When Cd₃S₂Te₂Zn (R3m) is calculated with BEEF-vdW, the heat of formation is -0.56 eV per atom.
When S₅SeZr₃ (Cm) is calculated with r²SCAN+D3(BJ), the lowest optical phonon frequency at Γ (imaginary shown as negative) is 61.48 cm^-1.
We ran PET-OMAD-S (machine-learned potential) on Sc2In3YN6 (C2/m) and found that its volume is 12.4 A^3/atom.
When AuClS₂ (C222₁) is calculated with r²SCAN+D4, the volume is 24.6 A^3/atom.
When Al₂As₃Ga (P31m) is calculated with TPSS, the CBM effective mass is 0.11 m₀.
When BrClLi₂ (P4̄m2) (at 1 GPa) is calculated with DFT (r2SCAN), the calculated minimum direct band gap is 5.969 eV.
When ZrTeS4 (P2/m) is calculated with DD-RSH-CAM, the calculated band-gap energy is 1.50 eV.
When MoTa₅ (Cmmm) is calculated with hybrid DFT (HSE06) (remark: without LO-TO splitting), the highest-frequency Γ mode without LO–TO splitting is 207 cm^-1.
We ran DFT (r2SCAN) on Ag₂BePbTe₄ (I4̄2m) (remark: without LO-TO splitting) and found that its highest-frequency Γ mode without LO–TO splitting is 458 cm^-1.
We ran optB86b-vdW on AlAs₂B₂P (Imm2) (-1% uniaxial strain along [010]) and found that its calculated band-gap energy is 0.64 eV.
When Co₂FePb (Fm3̄m) (on the lattice of FeCo2Ge) is calculated with r²SCAN+rVV10, the net magnetization is 1.47 μB per atom.
We ran AM05 on Bi₂Ca₂SSr₂ (I4/mmm) (-3% uniaxial strain along [001]) and found that its calculated minimum direct band gap is 0.544 eV.
When Au₂Ga₂GeO₆ (C2/m) (at 9 GPa) is calculated with DFT (PBEsol) (remark: without LO-TO splitting), the highest-frequency Γ mode without LO–TO splitting is 722 cm^-1.
When HgMgS₂ (R3̄m) (at 2 GPa) is calculated with DD-RSH-CAM, the calculated minimum direct band gap is 3.299 eV.
When Al₂NP (P3m1) is calculated with DFT (PBEsol), the bulk modulus B is 117 GPa.
When MoPtAl2 (P4/mmm) (-3% biaxial strain in the (001) plane) is calculated with rev-vdW-DF2, the volume is 14.5 A^3/atom.